Simulation summary

Calculations on a sheet of HfSn2S6 (+1.2% biaxial strain in its plane) with DFT-r2SCAN yield a hole mass (harmonic mean over directions) of 0.412 m_e, an energy relative to the unstrained cell of 3.112 meV/atom and a mean in-plane stress, positive in tension of 1.105 N/m.

With MACE-MPA-0 (machine-learned potential), we obtain for UHg2 (P6/mmm) (+1.2% biaxial strain parallel to (0001)) a lowest optical phonon at the zone centre (negative if imaginary) of 46.79 cm⁻¹.

With DFT-r2SCAN, we obtain for La4IrSeS2 (P2/m) (uniaxial strain ε = +1.2% along [001]) a volume of 27 Å³/atom.

Calculations on C2H8IN (C2/m) with vdW-DF (remark: doubtful) yield a hole mass (harmonic mean over directions) of 5.518 m_e.

Calculations on Pb3ZnSTe3 (R3m) with PET-OMat-S (machine-learned potential) yield a lowest optical phonon at the zone centre (negative if imaginary) of 14.54 cm⁻¹.

With DFT-PBEsol, we obtain for SrAuAs (P63/mmc) a bulk modulus of 64 GPa.

Calculations on Mn4Fe4Ni (I4/mmm) with MEAM (force field) yield a lowest optical phonon at the zone centre (negative if imaginary) of 90.56 cm⁻¹.

With DFT-r2SCAN, we obtain for Hf4Si2CP (P-3m1) a calculated band gap of 0.0 eV.